First-principles data

When Ag4Zn2F9 in C2/c, No. 15 is calculated with DFT (r2SCAN), the worst-axis ρ0λ is 329 ×10⁻¹⁶ Ω m² and the current spin polarisation P is -100 %.

We ran DFT (r2SCAN) on CaPb2PtO6 in Cmmm, No. 65 and found that its worst-axis ρ0λ is 348 ×10⁻¹⁶ Ω m².

We ran DFT (r2SCAN) on La8Ru3Ir in Cm, No. 8 and found that its worst-axis ρ0λ is 57.4 ×10⁻¹⁶ Ω m².

When Ti4Ru3Pd in Pmmm, No. 47 is calculated with DFT (r2SCAN), the worst-axis ρ0λ is 28.2 ×10⁻¹⁶ Ω m².